When monoclinic Ga₄Al₃In₃P₄Sb₆ [Cm, monoclinic] is calculated with HSE06 (remark: doubtful: it includes the strain energy of another functional's geometry), the energy relative to the composition-weighted average of Ga₂Al₃P₂Sb₃ and Ga₂In₃P₂Sb₃ in their R3m forms is -0.970 meV per atom.